Crystal  Space group  Theory  Result
Ti3Ru4Al  I4/mmm, tetragonal  DFT (r2SCAN)  bare conduction-electron plasma energy Ep 4.14 eV; lowest bare plasma energy over all polarisations 3.56 eV; position of the lowest plasmon resonance 16.31 eV; total solar absorptance of an opaque surface 46 %; VLT (10 nm film) 11 %; spectral width of the hyperbolic regime 0.00 eV
Li7CmO6  P1, triclinic  hybrid DFT (HSE06)  calculated lowest direct bandgap 1.44 eV; calculated band-gap energy (incl. SOC) 1.36 eV